With ωB97M-V/SMD//B3LYP-D4 with 12 explicit outer waters, we obtain for the [Ru(HO2)3(H2O)3]⁺/⁰ couple in water (ligand, in any protonation state: peroxide) (remark: the method's mean absolute error on like measurements is 0.19 V) a standard-state reduction potential referenced to SHE of 0.97 V. With r2SCAN molecular dynamics, we obtain for the recoil ejection of Zn from the surface of adsorbate-free ZnO(10-10) (wurtzite) (single trajectory, Zn bonded to 3 O atoms of the slab and 0.34 Å lower than the highest atom, given 9.847 eV of kinetic energy along the outward normal, 1.34 nm² supercell, T = 0 K) an E_⊥(Zn) at t = 9.73 fs of 9.20 eV, an E_⊥(Zn) at t = 20.5 fs of 7.46 eV, an E_⊥(Zn) at t = 32.82 fs of 5.25 eV, an E_⊥(Zn) at t = 45.03 fs of 3.77 eV, an E_⊥(Zn) at t = 62.19 fs of 2.58 eV and an E_⊥(Zn) at t = 83.18 fs of 1.47 eV.